Calculated properties

Mg3Al2Si3O12 garnet, temp. 300 K; r2SCAN; frequency ω at which the normalized cumulative κ_L of 100 nm grains reaches 50%: 101 1/cm; frequency ω at which the normalized cumulative κ_L of 100 nm grains reaches 90%: 473 1/cm